Calculated properties

## c-silicon, substitutional gold complexed with interstitial vanadium, charge 0, spin 1, about C3v symmetry, nucleus: Si with 4 Si at 2.33 to 2.36 Å, 4.79 Å from the atom with the most spin, mean of 3 alike
HSE results
remark: the isotropic part lacks core polarization
²⁹Si principal hyperfine coupling constant (smallest in magnitude): -13.7 MHz
median-magnitude eigenvalue of A(²⁹Si): -14.3 MHz
²⁹Si HF tensor principal value Aii (largest in magnitude): -15.3 MHz

## Q³ α-cristobalite SiO2(101) surface (4.9 SiOH nm⁻²), band of the Si-O stretch of OH bonded to Hf and Si (one mode per cell) at the reacting site before the step O-HfCl3* + H2Se → O-HfCl2(SeH)* + HCl (earlier: HfCl4 binds at O-H and loses Cl as HCl), cell area 1.6 nm²
GGA-PBEsol results
remark: such values missed their lab check in r2SCAN+rVV10; less sure, as it couples to atoms that were held
band position (harmonic approximation): 809 cm-1

## amorphous In-Ga-Zn oxide (In:Ga:Zn = 1:3:6), H atom (neighbours Zn at 1.58 Å (which has 2 O), Zn at 1.75 Å (3 O); nearest O at 2.57 and 2.84 Å) at an O vacancy holding one H (charge +1; as H on metal; the missing O was bonded to 1 Ga and 3 Zn; nearest metals Zn at 1.7 Å, Zn at 2.1 Å, Ga at 2.7 Å, Zn at 2.7 Å and Ga at 3.5 Å)
LAK on r²SCAN geometries results
remark: such values missed their lab check, which had only other elements; a learned potential made the glass
²H quadrupole coupling constant C_Q: 0.078 MHz
EFG asymmetry parameter η: 0.28

## Re atom dissolved interstitially in amorphous Pd80Si20, relaxed from the largest voids, site-averaged
r²SCAN results
remark: a learned potential made the glass
Bader partial charge of rhenium at the transition state of the lowest-activation-energy hop: 0.18 e
Re Bader volume in the transition state for the lowest-barrier migration hop: 15.9 Å³
on-site magnetic moment of rhenium at the saddle point of the lowest-activation-energy hop: 0.1 Bohr magnetons
nearest-neighbour distance of Re at the saddle point of the lowest-barrier hop: 2.37 Å